Simulation summary

formula & system & method & Wiberg bond order between chromium and the ammonia nitrogen & Cr–O_w Wiberg bond index (min) & highest WBI among the Cr–H2O bonds \\
\hline
aqueous [Cr(NH₃)(H₂O)₅]²⁺ ion & octahedral, quintet & ωB97M-V/SMD//B3LYP-D4 with no outer waters & 0.32 & 0.11 & 0.24 \\